DFT results

amorphous In-Ga-Zn oxide (In:Ga:Zn = 2:3:1), In atom (with a share of the trapped electrons; neighbours O at 2.19, 2.21, 2.22 and 2.33 Å; nearest metal In at 3.25 Å; 2.2 Å from the defect) at an O vacancy (charge 0; the missing O was bonded to 2 In and 1 Ga; nearest metals In at 2.2 Å, In at 2.3 Å, Ga at 2.9 Å, In at 3.0 Å and Zn at 3.4 Å) | HSE06 ΔSCF on r2SCAN geometries (remark: not checked against measurements; a learned potential made the glass; it may ionize in a larger cell) | indium 3d core-level binding energy minus its mean value in the film without defects -1.38 eV
a-InGaZnO4 (low density, 5.53 g/cc), metal with a share of the trapped electrons at an O vacancy holding one H (charge -1; with two electrons trapped on metals) | LAK ΔSCF on r2SCAN geometries (remark: not checked against measurements; a learned potential made the glass; without the cell's charged background, about 0.2 eV higher per unit of positive charge; some sites may ionize in a larger cell; some sites aren't minima in HSE06; some sites include a lasting rearrangement of the glass; most sites are probably less stable than at charge +1) | In 3d XPS binding-energy shift from the element's average in the defect-free film (mean over 26 In-occupied sites) -0.41 eV | lowest In 3d binding energy shift among 26 In sites with respect to the In average in the defect-free film -1.24 eV | In 3d core-level binding energy shift relative to the In average in the defect-free film (maximum over 26 sites where the atom is In) 0.05 eV | In 3d ⟨ΔE_b⟩ over the 10 sites with bonds to 3 O (zero at the mean In binding energy of the film without defects) -0.37 eV | In 3d ⟨ΔE_b⟩ over the 11 sites with bonds to 4 O (zero at the mean In binding energy of the film without defects) -0.44 eV | Zn 2p XPS binding-energy shift from the element's average in the defect-free film (mean over 10 Zn-occupied sites) 0.01 eV
amorphous In-Ga-O with In:Ga = 3:1, nearest metal to an H on metal at an O vacancy holding one H (charge +1) | r2SCAN ΔSCF (remark: not checked against measurements; a learned potential made the glass; without the cell's charged background, about 0.2 eV higher per unit of positive charge; some sites include a lasting rearrangement of the glass) | In 3d XPS binding-energy shift from the element's average in the defect-free film (mean over 5 In-occupied sites) 0.25 eV | lowest In 3d binding energy shift among 5 In sites with respect to the In average in the defect-free film 0.12 eV | In 3d core-level binding energy shift relative to the In average in the defect-free film (maximum over 5 sites where the atom is In) 0.40 eV
amorphous In-Ga oxide (In:Ga = 2:1), In atom (neighbours O at 2.07, 2.08, 2.19, 2.20 and 2.24 Å; nearest metal Ga at 3.28 Å; 2.59 Å from the defect) at an O vacancy (charge +2; the missing O was bonded to 2 In and 1 Ga; nearest metals Ga at 1.8 Å, In at 2.5 Å, In at 2.6 Å, In at 2.9 Å and In at 3.4 Å) | LAK ΔSCF on r2SCAN geometries (remark: not checked against measurements; a learned potential made the glass; includes a lasting rearrangement of the glass; without the cell's charged background, about 0.2 eV higher per unit of positive charge) | indium 3d core-level binding energy minus its mean value in the film without defects 0.48 eV
amorphous In-Ga-Zn oxide (In:Ga:Zn = 1:3:2), In atom (with a share of the trapped electrons; neighbours O at 2.10, 2.13, 2.21 and 2.39 Å; nearest metal In at 2.90 Å; 1.77 Å from the defect) at an O vacancy holding one H (charge -1; as H on metal; the missing O was bonded to 2 In and 1 Ga; nearest metals In at 1.4 Å, In at 1.8 Å, Ga at 2.3 Å, Zn at 3.4 Å and Zn at 3.4 Å) | HSE06 ΔSCF on r2SCAN geometries (remark: not checked against measurements; a learned potential made the glass; metals trap two of the electrons, and in HSE06 such forms are almost never as stable as charge +1; without the cell's charged background, about 0.2 eV higher per unit of positive charge) | indium 3d core-level binding energy minus its mean value in the film without defects -0.34 eV
amorphous In-Ga-Zn oxide (In:Ga:Zn = 1:3:6), In atom (neighbours O at 2.03, 2.17, 2.26 and 2.32 Å; H at 1.76 Å; nearest metal Zn at 3.38 Å; 1.76 Å from the defect) at an O vacancy holding one H (charge -1; as H on metal; the missing O was bonded to 2 In, 1 Ga and 1 Zn; nearest metals In at 2.0 Å, Zn at 2.0 Å, Ga at 2.5 Å, In at 2.6 Å and Zn at 3.1 Å) | LAK ΔSCF on r2SCAN geometries (remark: not checked against measurements; a learned potential made the glass; the structure isn't a minimum in HSE06; metals trap two of the electrons, and in HSE06 such forms are almost never as stable as charge +1; includes a lasting rearrangement of the glass; without the cell's charged background, about 0.2 eV higher per unit of positive charge) | indium 3d core-level binding energy minus its mean value in the film without defects 0.10 eV
amorphous InGaZnO_x (In/Ga/Zn molar ratio 3/1/2), In atom (neighbours O at 2.12, 2.23, 2.25, 2.25 and 2.32 Å; H at 1.78 Å; nearest metal Zn at 3.06 Å; 1.78 Å from the defect) at interstitial H (charge -1; as H on metal; nearest metals In at 1.8 Å, In at 2.0 Å, In at 2.8 Å, In at 3.0 Å and In at 3.4 Å) | LAK ΔSCF on r2SCAN geometries (remark: not checked against measurements; a learned potential made the glass; usually not the lowest form at this charge; includes a lasting rearrangement of the glass; without the cell's charged background, about 0.2 eV higher per unit of positive charge) | indium 3d core-level binding energy minus its mean value in the film without defects -0.17 eV
amorphous In2O3, In atom (with a share of the trapped electrons; neighbours O at 2.16, 2.20, 2.27 and 2.33 Å; nearest metal In at 2.85 Å; 4.42 Å from the defect) at interstitial H (charge -1; as a hydroxyl; nearest metals In at 2.2 Å, In at 2.4 Å, In at 2.5 Å, In at 3.0 Å and In at 3.4 Å) | HSE06 ΔSCF on r2SCAN geometries (remark: not checked against measurements; a learned potential made the glass; it may ionize in a larger cell; metals trap two of the electrons, and in HSE06 such forms are almost never as stable as charge +1; without the cell's charged background, about 0.2 eV higher per unit of positive charge) | indium 3d core-level binding energy minus its mean value in the film without defects -0.48 eV